Formula; Case; Functional; Remark; Mean nearest-neighbour distance of iodine [Å]; Smallest first-neighbour distance around iodine [Å]; max. I NN distance [Å]; Displacement of the I atom from its ideal lattice site [Å]; Average bond length of the replaced host atom before doping [Å]
ZnO (hexagonal, P63mc) with 2.78% I occupancy on the O site (1.2×10²¹ cm⁻³); neutral dopants in a periodic supercell, lattice constants fixed at the undoped r2SCAN values, 3m site symmetry; DFT-r2SCAN; not checked against measurements; 2.565; 2.545; 2.625; 0.14; 1.973